compound; space group; method; result
TiMn6Al6; Imm2; r²SCAN; bulk modulus 96 GPa
MgZn₂Ti₃O₈; No. 12; r2SCAN+U; volume 10.9 Å³ per atom
YNi₄Rh; No. 65; r²SCAN; "shear modulus 76.7 GPa; Young's modulus 199 GPa; Poisson ratio 0.30; density 8.46 g/cm³; hydrostatic bulk modulus 166 GPa; universal anisotropy index 0.12"
TaMnRuGa; No. 216; r²SCAN; "states at the Fermi level per eV per atom of its element (Ta 5d) 0.37; states at the Fermi level per eV per atom of its element (Mn 3d) 0.79; states at the Fermi level per eV per atom of its element (Ru 4d) 0.47; states at the Fermi level per eV per atom of its element (Ga 4s) 0.017; states at the Fermi level per eV per atom of its element (Ga 4p) 0.15"
C24H30Cd2N2O10; P-1; r2SCAN+rVV10; distance to the next valence band 0.12 eV
BaTaTeO6; P-31c; r²SCAN; "mean Bader basin volume (Ba) 26.3 Å³; mean Bader basin volume (Ta) 9.5 Å³; mean Bader basin volume (Te) 11.1 Å³; mean Bader basin volume (O) 16.4 Å³"
Ba₆Ca; No. 166; r²SCAN; "log moment slope with log volume 0.10; hydrostatic bulk modulus 9.2 GPa"
DyVB₄; No. 55; r²SCAN; "electrons per atom (filled shells, Dy 5d) 2.1; band centre from the Fermi level (filled shells, Dy 5d) -3.61 eV; electrons per atom (filled shells, V 3d) 3.8; band centre from the Fermi level (filled shells, V 3d) -2.21 eV; electrons per atom (filled shells, B 2p) 2.5; band centre from the Fermi level (filled shells, B 2p) -4.07 eV"
K2In3Cl8; C2/m; r2SCAN+rVV10; band centre from the Fermi level (filled shells, Cl 3p) -4.02 eV
SrAmVO₄; No. 107; r2SCAN+U; "plasma frequency 1.34 eV; rms Fermi velocity 1.26 ×10⁵ m/s; resistivity times mean free path 37.5 ×10⁻¹⁶ Ω m²; lowest plasma frequency 0.33 eV; highest plasma frequency 1.62 eV; resistivity times mean free path along best axis 25.8 ×10⁻¹⁶ Ω m²"
TiIrGa₅; No. 123; r²SCAN; "reflectance (450 nm) 47 %; reflectance (550 nm) 51 %; reflectance (633 nm) 49 %; reflectance (650 nm) 49 %"
Y₃ScO₆; No. 36; r²SCAN; "elastic constant (C11) 245 GPa; elastic constant (C12) 90.6 GPa; elastic constant (C13) 79.0 GPa; elastic constant (C22) 276 GPa; elastic constant (C23) 70.0 GPa; elastic constant (C33) 334 GPa"
Ba₂Ge₂Se₅; No. 62; HSE06; "calculated least direct gap 2.08 eV; calculated band gap with spin-orbit coupling 1.99 eV"
CsBiCrCl₆; No. 5; r2SCAN+U+rVV10; volume 34.0 Å³ per atom
PuBr₂Cl₃; No. 8; r2SCAN+rVV10 shifted to the HSE06 gap; "refractive index at long wavelengths 2.32; electronic permittivity 5.38; refractive index at 589 nm 2.14; birefringence at long wavelengths 0.502; birefringence at 589 nm 0.190; onset of direct absorption at 1 per μm 1.45 eV"
InGa; P21/m; r²SCAN; elastic constant (C46) 6.4 GPa
CuAuGa₂Se₄; No. 121; r²SCAN; calculated band gap with spin-orbit coupling 0.00 eV
SrCuAuGe₂; No. 119; r²SCAN; mean interband ε2 from 800 to 2500 nm 13
Ca₂SeBr₂; No. 164; r2SCAN+rVV10; "hole mass (in the ab plane) 1.0 m_e; hole mass (along c) 24 m_e"
CaIr3Si2; P6/mmm; r²SCAN; "width of hyperbolic range 0.00 eV; mean interband ε2 from 800 to 2500 nm 21"
RhPdGe2; Pmn21; r²SCAN; "absorption of a small sphere in water (400 to 700 nm) 11 μm²/μm³; absorption of a small sphere in water (700 to 1350 nm) 4.0 μm²/μm³"
YRh₄Ge₂; No. 62; r²SCAN; "plasma frequency 2.07 eV; rms Fermi velocity 2.64 ×10⁵ m/s; resistivity times mean free path 32.5 ×10⁻¹⁶ Ω m²; lowest plasma frequency 1.57 eV; highest plasma frequency 2.75 eV; resistivity times mean free path along best axis 18.7 ×10⁻¹⁶ Ω m²"
La₄ZnN₂; No. 63; r²SCAN; "mean Bader charge (La) 1.30 e; mean Bader charge (Zn) -1.56 e; mean Bader charge (N) -1.82 e"
Rb₃Ag₃MgCl₈; No. 166; r2SCAN+rVV10; distance to the next valence band 0.00 eV
V12Sn3P; Pmmm; r²SCAN; "electrons per atom (filled shells, V 3d) 4.0; band centre from the Fermi level (filled shells, V 3d) -1.50 eV; electrons per atom (filled shells, Sn 5s) 1.3; band centre from the Fermi level (filled shells, Sn 5s) -8.67 eV; electrons per atom (filled shells, Sn 5p) 3.3; band centre from the Fermi level (filled shells, Sn 5p) -3.46 eV"
TaV₂PtN; No. 123; r²SCAN; "shear modulus 139 GPa; Young's modulus 349 GPa; Poisson ratio 0.26; density 12.3 g/cm³; hydrostatic bulk modulus 241 GPa; universal anisotropy index 0.15"
RbNa₂AsS₄; No. 121; r2SCAN+rVV10; energy of formation -0.97 eV per atom
In3Se4; P-43m; r2SCAN+rVV10; bulk modulus 30 GPa
C₁₆H₁₁N₄O₃Re; No. 2; r2SCAN+rVV10; "field gradient Vzz (Re) 8.26 ×10²¹ V/m²; field gradient's asymmetry (Re) 0.97; quadrupole coupling size (Re) 387 MHz; highest NQR line (Re) 103 MHz"
BaNiAl₄; No. 63; r²SCAN; "states at the Fermi level per eV per atom of its element (Ba 5d) 0.46; states at the Fermi level per eV per atom of its element (Ni 3d) 0.26; states at the Fermi level per eV per atom of its element (Al 3p) 0.28"
Ca2RuO4; Cmce; r²SCAN; net moment 0.29 μB per atom
BaGeS₃; No. 12; r2SCAN+rVV10; "electron density of states mass 1.2 m_e; effective density of conduction states at 300 K 3.1e+19 per cm³; distance to the next conduction band 0.34 eV; hole mass 1.4 m_e; hole density of states mass 6.6 m_e; effective density of valence states at 300 K 4.2e+20 per cm³"